Calculated properties

Ca2SrSi (P4/mmm) by HSE06 => bulk modulus K 23 GPa